Calculated properties

| Compound | Space group | Method | Result |
|---|---|---|---|
| C16H28CoN2O8 | P-1, triclinic | r2SCAN+rVV10 | effective mass of holes at 10° to the c-axis 9.7 m₀; hole effective mass at 9 degrees from the direction perpendicular to the bc plane 20 m₀ |
| HgB12H12 | C2/c, monoclinic | r2SCAN | mh* along b 0.74 m₀; effective hole mass along a direction 2° from the a axis 2.4 m₀; hole effective mass at 2° from the normal to the ab plane 49 m₀ |
| RbAgTcF6 | P-31c, trigonal | r2SCAN | effective hole mass parallel to the ab plane 24 m₀; hole effective mass along c 15 m₀ |
| Ba3SbBO3 | P63/mmc, hexagonal | r2SCAN+rVV10 | effective hole mass parallel to the ab plane 4.5 m₀; hole effective mass along c 0.27 m₀ |